DFT results

chalcopyrite-type BeP2Si; r2SCAN; rms displacement of Be along one axis at 0 K 6.6 pm; rms displacement of Be along one axis at 300 K 8.4 pm; rms displacement of Si along one axis at 0 K 4.6 pm; rms displacement of Si along one axis at 300 K 7.0 pm; rms displacement of P along one axis at 0 K 4.6 pm; rms displacement of P along one axis at 300 K 7.0 pm
BO3Sb (Cc); r2SCAN+rVV10 (remark: without LO-TO splitting); highest optical phonon frequency at Γ 1250 cm⁻¹